## C15 ZrFe$_{2}$, element: Fe, temperature: 1200, vacancies: 2
PET-OMat, by classical dynamics results
Arrhenius barrier E$_{act}$ for Fe diffusion at a vacancy fraction of 2% on Fe sites, by MD with a universal ML force field: 0.94 eV